r2SCAN with HSE06 band edges predicts that interstitial H in La3GaO6 in Cmc21 has a (+/-) CTL above the VBM of 3.53 eV and a (+/-) CTL below the CBM of 1.95 eV. r2SCAN predicts that the point defect v_Ag⁰ in Ag2ZnSiO4 in I-4 (site 2c at 0 0.5 0.25, Ag-rich) has a formation energy before geometry optimization of 1.28 eV and a change in total magnetic moment of 0.9 Bohr magnetons. r2SCAN+rVV10 with HSE06 band edges predicts that Se on Zn's site in Zn4TeSe3 in R3m (site 3a at 0 0 0.49) (remark: further charges may be stable) has a number of unpaired electrons per defect of charge 0 of 0.00, a number of unpaired electrons per defect of charge -1 of 1 and a number of unpaired electrons per defect of charge -2 of 0.00. r2SCAN predicts that migration of the iron interstitial in GaAs (+1 charge state, unpaired electrons: 3) (remark: The search reached its limit of time before it had tried every likely hop, so a lower path is likelier than usual) has a migration energy Em for 3D transport of 0.39 eV. r2SCAN gives a (110)-oriented surface of ordered CuGa0.5Al0.5SeS in C2 (top layer Se, then Ga, from the bulk band edges) an ionization energy of 5.37 eV. r2SCAN on a learned potential's paths predicts that Mn migration by the vacancy mechanism in LuMn4P2 in P42/mnm (path: the easiest that leads in all three directions) has an activation energy for migration in all three dimensions of 1.30 eV. r2SCAN gives a (110)-oriented surface of Li4Al3Ge3O12Br in P-43n (top layer half a layer of AlGe, then 2 O) a displacement of surface aluminum atoms away from the middle of the slab of -0.54 Å and a displacement of surface germanium atoms away from the middle of the slab of 0.30 Å. r2SCAN+rVV10 with HSE06 band edges predicts that the point defect Mg_In in ordered InAs0.875P0.125 in F-43m (site 16e at 0.62 0.62 0.62, in the growth that favours it most) has a charge-state 0 formation energy (EF at the VB maximum) of 0.88 eV and a charge-state -1 formation energy (EF at the VB maximum) of 0.90 eV. r2SCAN with HSE06 band edges predicts that the point defect v_O in Ba2MgC6O6N6 in R-3 (remark: further charges may be stable) has a zero-phonon line energy E_ZPL for capture of an electron by the defect with charge +1 of 3.41 eV, a dFC (electron capture, initial charge state +1) of 1.38 eV, a ⟨ħω⟩ (e⁻ capture, initial q = +1) of 115 meV, a classical NMP barrier (e⁻ capture, initial charge state +1) of 0.74 eV, a free-to-bound emission peak (radiative electron capture, initial q = +1) of 2.03 eV and an emission linewidth at 300 K for electron capture by the +1 charge state of 0.95 eV. HSE06 gives the point defect H_i in CsGaSe3 in P2_1/c a (+/-) CTL above the VBM of 1.00 eV and a (+/-) CTL below the CBM of 1.73 eV. r2SCAN gives an isolated P solute atom in Hf5Ge3 in P6_3/mcm (remark: it replaces Ge) a dissolution enthalpy under solute-saturated conditions of 0.43 eV and a volume change ΔV of -4.3 Å³ per solute atom. r2SCAN predicts that a (11-1)-oriented surface of fergusonite LaNbO4 in C2/c (top layer O, then La) has a surface energy σ of 1.04 J/m². r2SCAN+rVV10 with HSE06 band edges predicts that As on In's site in In2AsP in P-4m2 (remark: further charges may be stable) has an emission linewidth at 300 K for electron capture by the +2 charge state of 0.26 eV. HSE06 predicts that a random substitutional alloy of Sc2Ge0.7Si1.3O7 in C2/m has a computed band gap with SOC of 6.42 eV, a computed Eg (direct) of 6.61 eV and a computed band gap bowing parameter of 0.07 eV. r2SCAN+rVV10 predicts that a (100)-oriented surface of AuSb2F12 in P-1 (top layer F, then 2 F) has a displacement of surface fluorine atoms away from the middle of the slab of 0.01 Å. r2SCAN predicts that the point defect v_Ba⁰ in Ba2ScO4 in I4/mmm (Ba-rich) has a formation energy before geometry optimization of 9.40 eV and a change in total magnetic moment of 0.0 Bohr magnetons.